| Compound | Method | Remark | Result |
|---|---|---|---|
| InSb(110)/trigonal Si3N4(10-10) heterointerface | r2SCAN+rVV10 with HSE06 band edges | - | VBM of InSb relative to Si3N4 1.98 eV; CBM of InSb relative to Si3N4 -4.08 eV |
| cubic LaAlO3(100)/Cu2ZnSnS4(001) heterointerface | r2SCAN+rVV10 with HSE06 band edges | - | VBM of LaAlO3 relative to Cu2ZnSnS4 -2.19 eV; CBM of LaAlO3 relative to Cu2ZnSnS4 1.35 eV |
| Bi2O2Se(112)/La2Pd2O5(100) heterointerface | r2SCAN+rVV10 with HSE06 band edges | - | VBM of Bi2O2Se relative to La2Pd2O5 0.657 eV; CBM of Bi2O2Se relative to La2Pd2O5 -1.26 eV |
| Pnma YScO3(001) on Pm-3m KTaO3(110) | r2SCAN+rVV10 with HSE06 band edges | - | VBM of YScO3 relative to KTaO3 0.466 eV; CBM of YScO3 relative to KTaO3 3.34 eV |
| CuCl(110)/SnO2(100) heterointerface | r2SCAN+rVV10 with HSE06 band edges | - | VBM of CuCl relative to SnO2 2.38 eV; CBM of CuCl relative to SnO2 1.89 eV |
| R-3m NaHoS2(10-14) on Cmcm AgCuS(010) | r2SCAN+rVV10 with HSE06 band edges | 4f levels left out | VBM of NaHoS2 relative to AgCuS 0.173 eV; CBM of NaHoS2 relative to AgCuS 2.15 eV |
| Cmcm Sr2Ta2O7(010) on I-42d CuInS2(110) | r2SCAN+rVV10 with HSE06 band edges | - | VBM of Sr2Ta2O7 relative to CuInS2 -2.75 eV; CBM of Sr2Ta2O7 relative to CuInS2 0.416 eV |
| HfO2(010) [Pbca]/Ag2BaSnSe4(001) heterointerface | r2SCAN+rVV10 with HSE06 band edges | - | VBM of HfO2 relative to Ag2BaSnSe4 -4.36 eV; CBM of HfO2 relative to Ag2BaSnSe4 0.776 eV |